First-principles data

## Hf₂ZrTiO₈ [P-42m, #111], (001) biaxial strain, ε∥ = +1%, ε⊥ = 0
r²SCAN results
remark: doubtful
me*: 2.03 mₑ

## CsFeF₆ [R-3, #148]
HSE results
remark: doubtful: it includes the strain energy of another functional's geometry
formation energy from the elements: -2.12 eV per atom

## Ca₄SiGeO₈ [Cmmm, #65]
GGA-PBEsol results
volume per atom: 11.1 Å³ per atom

## ZnRhF₆ [R-3, #148]
optPBE-vdW results
electronic DOS in a window of about ±0.4 eV centered on the Fermi energy: 0.625 states/eV per atom
spin polarization ratio near the Fermi energy: -55.82 %
maximum spin magnetic moment on a single atom: 0.651 μB